r2SCAN+rVV10 gives trigonal Y3KO4F2 (space group #164) a shear modulus of 31 GPa and a Young's modulus of 84 GPa. r2SCAN gives TiAl3 (space group I4/mmm) a shear modulus of 97 GPa and a Young's modulus of 227 GPa. Experimentally, TiAl3 (DO_22, I4/mmm) has a Young's modulus of 216 GPa (298 K). Experimentally, TiAl3 (tI8, I4/mmm) has a shear modulus of 93 GPa (polycrystal, average of single-crystal constants). PBEsol predicts that monoclinic OsAs2Se (space group #14) has a shear modulus of 87 GPa and a Young's modulus of 214 GPa. r2SCAN+D4 predicts that trigonal PaPo2 (space group #164) has a shear modulus of 10 GPa and a Young's modulus of 27 GPa. r2SCAN+rVV10 predicts that tetragonal Zn13K2Te14 (space group #137) has a shear modulus of 22 GPa and a Young's modulus of 58 GPa. r2SCAN predicts that cubic MgAgAsS3 (space group #198) has a shear modulus of 12 GPa and a Young's modulus of 32 GPa. r2SCAN predicts that triclinic Sc7LuLa8SbAsSe12S8Br2 (space group #1) has a shear modulus of 34 GPa and a Young's modulus of 86 GPa. r2SCAN gives tetragonal AlRuTm2 (space group #123) a shear modulus of 52 GPa and a Young's modulus of 132 GPa. r2SCAN gives tetragonal lanthanum dialuminide (space group #141) a shear modulus of 38 GPa and a Young's modulus of 94 GPa. r2SCAN gives cubic AlPd7 (space group #225) a shear modulus of 50 GPa and a Young's modulus of 139 GPa. r2SCAN gives potarite (PdHg) (space group P4/mmm) a shear modulus of 37 GPa and a Young's modulus of 100 GPa. r2SCAN gives tetragonal Sn4Co4Mn2Nb (space group #123) a shear modulus of 35 GPa and a Young's modulus of 85 GPa. r2SCAN+rVV10 predicts that orthorhombic SnSrBa (space group #62) has a shear modulus of 17 GPa and a Young's modulus of 41 GPa. r2SCAN gives monoclinic VZnBiCaO6 (space group #4) a shear modulus of 53 GPa and a Young's modulus of 139 GPa. r2SCAN predicts that orthorhombic Mn5KGe3 (space group #63) has a shear modulus of 37 GPa and a Young's modulus of 89 GPa. r2SCAN+rVV10 gives trigonal magnesium tetrafluoroborate (space group #164) a shear modulus of 27 GPa and a Young's modulus of 64 GPa. r2SCAN+rVV10 gives triclinic Cs18Br19 (space group #2) a shear modulus of 10 GPa and a Young's modulus of 25 GPa. r2SCAN+rVV10 predicts that rhombohedral YLa2Sr2BaTe6 (space group #166) has a shear modulus of 25 GPa and a Young's modulus of 64 GPa. r2SCAN+U predicts that triclinic MoLi3NaO5 (space group #2) has a shear modulus of 41 GPa and a Young's modulus of 100 GPa. r2SCAN+rVV10 gives tetragonal Ga6CoK (space group #123) a shear modulus of 30 GPa and a Young's modulus of 77 GPa. r2SCAN+U gives rhombohedral FeCoLa2O6 (space group #148) a shear modulus of 82 GPa and a Young's modulus of 214 GPa. r2SCAN predicts that NaHf2B5 (space group R-3m) has a shear modulus of 61 GPa and a Young's modulus of 155 GPa. r2SCAN+rVV10 gives monoclinic ZnBi2O4 (space group #14) a shear modulus of 24 GPa and a Young's modulus of 63 GPa. r2SCAN predicts that tetragonal Ga8CuLi7Te16 (space group #81) has a shear modulus of 16 GPa and a Young's modulus of 41 GPa.